## CaAgRhH6 in No. 216
DFT (LDA) results
computed band gap: 2.09 eV